DFT-LDA run on CdZnW2O8 in P2, neutral O vacancy (site 4 of 4), 24-atom cell, from the pure elements (remark: doubtful: it includes the strain energy of another functional's geometry) finished: defect formation energy = 5.03 eV
PET-OMat-S+D3(BJ) (machine-learned potential) run on Hg3Zn2SeTe4 in Cm (remark: without LO-TO splitting) finished: highest Γ-point phonon frequency = 186 1/cm